DD-RSH-CAM run on Ga3AlP4 [P-43m], interstitial F, an ordered alloy finished: nearest-neighbour distance d_NN of F (neighbour: P), charge +1 = 1.71 Å, nearest-neighbour distance d_NN of F (neighbour: Al), charge -1 = 1.84 Å